Computed values

We ran r2SCAN+rVV10 on a Hf atom (bonded to 4 Cl and H) of intact adsorbed HfCl4 on Ge(100)-(2×1), with one H on each dimer atom (coverage 0.78 per nm²) and found that its d_min(Hf–Cl) is 2.31 Å, its maximum Hf–Cl bond length is 2.33 Å, its r(Hf-H) is 2.32 Å and its height h above the top non-H atom of the adsorbate-free slab is 3.0 Å.